formula, system, theory, remark, result
substitutional point defect Cl_N in an unsupported h-BN monolayer, -, r2SCAN+rVV10+SOC, the conduction band edge is a weakly bound state; such values missed their lab check, (2+/+) thermodynamic transition level below the conduction band edge 5.96 eV; (+/0) thermodynamic transition level below the conduction band edge 5.47 eV; (0/-) thermodynamic transition level below the conduction band edge 0.42 eV
missing oxygen atom in an amorphous InGaZnO4 network quenched at 3 K/ps, S2 (168-atom structural model), HSE06 (relaxed in HSE06), a learned potential made the glass; not checked against measurements; the RPA puts such levels lower in energy, energy separation EC − ET for the +2/0 transition between the lowest-energy sites of the two charge states -0.24 eV
O_i in a-In-Ga-O (In:Ga = 1:1), "local structure when q = 0: peroxide unit, one O bound to Ga/In at 1.91/2.34 Å, the other to In/In at 2.13/2.28 Å", hybrid DFT (HSE06), "a learned potential made the glass; not checked against measurements, and a related check on crystals missed; a single hole may be bound too weakly; one site in one model; includes a lasting rearrangement of the glass", (0/-) thermodynamic transition level below the conduction band edge 0.95 eV; (-/2-) thermodynamic transition level below the conduction band edge 1.45 eV; (0/-) thermodynamic transition level above the valence band edge 1.85 eV; (-/2-) thermodynamic transition level above the valence band edge 1.35 eV
O_i in a-In-Ga-O (In:Ga = 2:1), "at a site where it rests at charge 0 as a peroxide ion, with O bonded to Ga at 1.98 Å, In at 2.30 Å, In at 2.32 Å, and O bonded to Ga at 2.13 Å, In at 2.13 Å", hybrid DFT (HSE06), "a learned potential made the glass; not checked against measurements, and a related check on crystals missed; the RPA puts such levels lower in energy; one site in one model", (0/2-) thermodynamic transition level below the conduction band edge 0.88 eV
O interstitial in amorphous In-Ga-Zn-O (In:Ga:Zn = 2:1:3), "at a site where it rests at charge 0 as a peroxide ion, with O bonded to Zn at 2.01 Å, Zn at 2.01 Å, Zn at 2.05 Å, and O bonded to Zn at 1.92 Å, In at 2.20 Å", DFT (r2SCAN), "a learned potential made the glass; not checked against measurements, and a related check on crystals missed; the RPA puts such levels lower in energy; one site in one model", (0/2-) thermodynamic transition level below the conduction band edge 0.72 eV
N dopant at the O site of amorphous In-Zn-O with cation ratio In:Zn = 1:2, "O site coordinated by two Zn (2.00, 2.09 Å) and two In (2.08, 2.09 Å) in the pristine host", HISS, "a learned potential made the glass; not checked against measurements, and a related check on crystals missed; one site in one model; may include the glass's own relaxation", (+/-) thermodynamic transition level below the conduction band edge 0.76 eV; (+/-) thermodynamic transition level above the valence band edge 2.24 eV
H interstitial in amorphous In-Ga-Zn-O (In:Ga:Zn = 5:1:6), S1 (162-atom structural model), hybrid DFT (HSE06), a learned potential made the glass; not checked against measurements; the RPA puts such levels lower in energy, conduction band minimum minus the (+1/-1) transition level from the lowest formation energy over sites in each charge state (only the hydride included for -1) -1.15 eV
N on O's site in amorphous In-Ga-Zn oxide (In:Ga:Zn = 1:1:4), "at an O site originally bonded to Zn at 1.99 Å, Zn at 2.03 Å, Zn at 2.04 Å, Zn at 2.09 Å", DFT (r2SCAN), "a learned potential made the glass; not checked against measurements, and a related check on crystals missed; the RPA puts such levels lower in energy; one site in one model", (+/-) thermodynamic transition level below the conduction band edge 0.82 eV
O2 molecule at an interstitial site in amorphous InGaZnO with an In:Ga:Zn ratio of 1:1:2, averaged over sites neighbouring voids, DD-PBE0, "a learned potential made the glass; not checked against measurements, and a related check on crystals missed", (0/2-) thermodynamic transition level below the conduction band edge 0.97 eV; (0/-) thermodynamic transition level below the conduction band edge 1.00 eV; (-/2-) thermodynamic transition level below the conduction band edge 0.94 eV
Cl on O's site in amorphous In-Ga-Zn oxide (In:Ga:Zn = 3:1:1), "at an O site originally bonded to Zn at 2.07 Å, In at 2.12 Å, In at 2.16 Å, In at 2.22 Å", DFT (r2SCAN), "a learned potential made the glass; not checked against measurements; one site in one model; the ion has left its site, so it's more like an interstitial near a neutral vacancy; in a larger cell the conduction band may take its electrons", (+/-) thermodynamic transition level below the conduction band edge -1.11 eV
interstitial O in amorphous In-Zn oxide (In:Zn = 1:3), "at a site where it rests at charge 0 as a peroxide ion, with O bonded to Zn at 1.98 Å, In at 2.13 Å, and O bonded to Zn at 1.95 Å, Zn at 2.16 Å, Zn at 2.19 Å", DD-PBE0, "a learned potential made the glass; not checked against measurements, and a related check on crystals missed; a single hole may be bound too weakly; one site in one model", (0/-) thermodynamic transition level below the conduction band edge 0.93 eV; (-/2-) thermodynamic transition level below the conduction band edge 1.22 eV; (0/-) thermodynamic transition level above the valence band edge 1.85 eV; (-/2-) thermodynamic transition level above the valence band edge 1.56 eV
H_O (one H on an O site) in amorphous In-Ga-Zn oxide with In:Ga:Zn = 2:3:1, "average of 6 sites, each surrounded by 1 In + 2 Ga", hybrid DFT (HSE06), "a learned potential made the glass; not checked against measurements; the RPA puts such levels lower in energy; some of its traps are shallow in r2SCAN, and may ionise in a larger cell", "(+/-) thermodynamic transition level below the conduction band edge -0.59 eV; depth of the ε(+1/-1) transition level below the CBM, after any downhill hop at each charge -0.59 eV"
H_i in a-In-Zn-O (In:Zn = 1:1), S7 (162-atom structural model), hybrid DFT (HSE06), a learned potential made the glass; not checked against measurements; the RPA puts such levels lower in energy, conduction band minimum minus the (+1/-1) transition level from the lowest formation energy over sites in each charge state (only the hydride included for -1) -1.15 eV; energy separation EC − ET for the +1/-1 transition between the lowest-energy sites of the two charge states -0.95 eV
N dopant at the O site of amorphous In-Zn-O with cation ratio In:Zn = 1:5, "on a host O site, original nearest neighbours Zn (2.08 Å), Zn (2.08 Å), In (2.20 Å) and In (2.31 Å)", hybrid DFT (HSE06), "a learned potential made the glass; not checked against measurements, and a related check on crystals missed; a single hole may be bound too weakly; one site in one model", (+/0) thermodynamic transition level below the conduction band edge 0.59 eV; (0/-) thermodynamic transition level below the conduction band edge 0.86 eV; (+/0) thermodynamic transition level above the valence band edge 1.50 eV; (0/-) thermodynamic transition level above the valence band edge 1.23 eV
N on O's site in amorphous In-Ga-Zn oxide (In:Ga:Zn = 3:2:1), "at an O site originally bonded to Ga at 1.85 Å, Ga at 1.97 Å, In at 2.25 Å, In at 2.63 Å", HSE06 (relaxed in HSE06), "a learned potential made the glass; not checked against measurements, and a related check on crystals missed; one site in one model", (+/0) thermodynamic transition level below the conduction band edge 1.30 eV; (+/0) thermodynamic transition level above the valence band edge 1.30 eV
peroxide center from intrinsic hole trapping (q = +2) in amorphous indium-gallium-zinc oxide with a metal atom ratio of 1:4:1, "localized within a few Å of an O site at the valence band maximum, originally coordinated by two Ga (1.82, 1.91 Å) and one In (2.10 Å)", HISS, "a learned potential made the glass; not checked against measurements, and a related check on crystals missed; a single hole may be bound too weakly; one site in one model; includes a lasting rearrangement of the glass", (2+/+) thermodynamic transition level below the conduction band edge 1.65 eV; (2+/+) thermodynamic transition level above the valence band edge 2.34 eV